Compound; Symmetry; Functional; Result
Zr2Pd2CuAgIn2; P-4m2; r2SCAN; "abs. cross section per particle volume (small sphere in water, 400–700 nm) 15 μm²/μm³; abs. cross section per particle volume (small sphere in water, 700–1350 nm) 5.7 μm²/μm³"
CsCuH2F8; C2/m; r²SCAN shifted to the HSE06 gap; "nb(589 nm) 1.83; RI at 589 nm (9° from the c axis) 1.84; refractive index at 589 nm nearly parallel to a* 1.90"
Rh5SnP; P4/mmm; r2SCAN; "intraband plasma frequency 4.23 eV; √⟨v_F²⟩ 3.75 ×10⁵ m/s; product of electrical resistivity ρ and carrier mean free path λ 11.3 ×10⁻¹⁶ Ω m²; lowest Drude plasma frequency 4.10 eV; highest plasma frequency ωp in any direction 4.29 eV; ρ0λ along the best axis 10.8 ×10⁻¹⁶ Ω m²"
Hf2C; R-3m; r2SCAN; "EFG tensor eigenvalue Vzz for Hf 1.08 ×10²¹ V/m²; EFG asymmetry (Hf) 0.00; Hf quadrupolar coupling magnitude 88.1 MHz; highest ν_NQR(Hf) 18.9 MHz; EFG tensor eigenvalue Vzz for C 0.71 ×10²¹ V/m²; EFG asymmetry (C) 0.00"
CuZnPtO4; Imma; r2SCAN; "K/μ 3.26; speed of longitudinal sound waves 5.37 km/s; transverse speed of sound 2.51 km/s; average elastic wave velocity vm 2.82 km/s; Debye temperature TD 377 K; minimal lattice thermal conductivity (k_min) 1.2 W/m-K"
Rh2CrIn; Fm-3m; r2SCAN; magnetic moment per atom 0.00 μ_B/atom
La2Ni2Pd; P4/mbm; r2SCAN; crystallographic density Dx 8.11 g/cm³
ReSi; P2_13; r2SCAN; "abs. cross section per particle volume (small sphere in water, 400–700 nm) 9.9 μm²/μm³; abs. cross section per particle volume (small sphere in water, 700–1350 nm) 7.7 μm²/μm³"
Ba6Au3Br2; C2/m; r2SCAN; "average QTAIM charge of Ba 1.13 e; average QTAIM charge of Au -1.64 e; average QTAIM charge of Br -0.94 e"
GaHfMoO6; P4_2nm; r²SCAN+U; ⟨μ_spin(Mo)⟩ including induced moments 1 μB
La2Fe3Si5; Ibam; r2SCAN; "nearest-neighbour bond length d(Fe–Si) 2.38 Å; nearest-neighbour bond length d(La–Si) 3.03 Å"
Pt3Zn; C2/m; r2SCAN; density of states at the Fermi energy 0.81 per eV per atom